Computed values

1. NbPdTa (P4/nmm), neutral Ta vacancy, 24-atom cell, from the pure elements: DFT-HSE06 (remark: doubtful: it includes the strain energy of another functional's geometry) ΔE_f 3.4 eV
2. AsCl5Fr2 (I4mm), neutral Cl vacancy (site 2 of 2), 32-atom cell, from the pure elements: DFT-HSE06 (remark: doubtful: it includes the strain energy of another functional's geometry) ΔE_f 2.4 eV
3. GeIr2Pt6Si7 (Pm), neutral native Pt interstitial, 32-atom cell, from the pure elements: DFT-HSE06 (remark: doubtful: it includes the strain energy of another functional's geometry) ΔE_f 1.5 eV
4. Co5Se8 (I-4m2), neutral O at an interstitial site, 26-atom cell, Co-rich: DFT-r2SCAN ΔE_f 0.3 eV
5. Ba2MgOSr (P4/mmm), neutral O vacancy, 30-atom cell, from the pure elements: MACE-MPA-0 (machine-learned potential) ΔE_f 5.5 eV
6. AgY4Zn (P4/mmm), neutral Y vacancy (next to 4 Zn), 24-atom cell, from the pure elements: SOGGA (remark: doubtful: it includes the strain energy of another functional's geometry) ΔE_f 2.2 eV
7. InLa2Zn (P4/mmm), neutral In vacancy, 32-atom cell, from the pure elements: vdW-DF (remark: doubtful: it includes the strain energy of another functional's geometry) ΔE_f 1.4 eV
8. Pb4S4Se3Sn3 (Cm), neutral S vacancy (site 4 of 4), 42-atom cell, from the pure elements: PET-OMAD-S (machine-learned potential) ΔE_f 2.0 eV
9. Ge8S3Se4Te (Pm), neutral S vacancy (site 2 of 3), 32-atom cell, from the pure elements: MS1 (remark: doubtful: it includes the strain energy of another functional's geometry) ΔE_f 2.0 eV
10. Bi2Sb2STe5, neutral Bi vacancy (next to 2 S and 4 Te) in a sheet, 20-atom cell, from the pure elements: MACE-MPA-0 (machine-learned potential) (remark: doubtful: the cell, or its vacuum, may be too small for this result) ΔE_f 1.4 eV
11. YFeB (P4/nmm), neutral Y vacancy, 24-atom cell, from the pure elements: DFT-HSE06 (remark: doubtful: it includes the strain energy of another functional's geometry) ΔE_f 3.3 eV
12. Ba2As (Pnma), neutral Ba vacancy (9-fold site), 24-atom cell, As-rich: DFT-r2SCAN ΔE_f -1.0 eV
13. PtS6Se2Sn3 (P3m1), neutral S on the Se site (next to 3 Pt), 36-atom cell, from the pure elements: rVV10 ΔE_f -0.2 eV
14. Al4SiSr2Zn3 (P-4m2), neutral Al vacancy (site 1 of 3), 30-atom cell, from the pure elements: DFT-r2SCAN ΔE_f 1.8 eV
15. Cd2HgMg2Te5 (C2), neutral Hg on the Cd site, 30-atom cell, from the pure elements: PET-OMAD-S (machine-learned potential) ΔE_f 0.5 eV
16. MoS4W (P-6m2), neutral H at an interstitial site, 24-atom cell, from the pure elements: LAK (remark: doubtful: it includes the strain energy of another functional's geometry) ΔE_f 1.9 eV
17. N2Ti4Zn (Cmcm), neutral N vacancy, 42-atom cell, from the pure elements: DFT-r2SCAN ΔE_f 4.7 eV
18. Al5Ba4GaSr (P-6m2), neutral Al vacancy (6-fold site), 33-atom cell, from the pure elements: PET-OMat-S (machine-learned potential) ΔE_f 1.5 eV
19. As2In4NP (P-42m), neutral In vacancy, 32-atom cell, from the pure elements: DFT-HSE06 (remark: doubtful: it includes the strain energy of another functional's geometry) ΔE_f 3.8 eV
20. MgMnCo3O8 (C2), neutral Mn interstitial, 26-atom cell, from the pure elements: DFT-PBEsol ΔE_f -1.0 eV
21. HTe2V (R3m), neutral H vacancy, 28-atom cell, from the pure elements: PET-OMat-S+D3(BJ) (machine-learned potential) ΔE_f 0.0 eV
22. Cd6Se5Te (Pmm2), neutral F at an interstitial site, 24-atom cell, from the pure elements: DFT-r2SCAN ΔE_f -2.0 eV
23. Ag3Cu4 (P1), neutral Ag vacancy (next to 5 Ag and 7 Cu), 35-atom cell, Cu-rich: r2SCAN+rVV10+SOC (remark: doubtful: it includes the strain energy of another functional's geometry) ΔE_f 1.4 eV
24. HfTaC2 (R-3m), neutral C vacancy, 28-atom cell, from the pure elements: DFT-r2SCAN ΔE_f 1.3 eV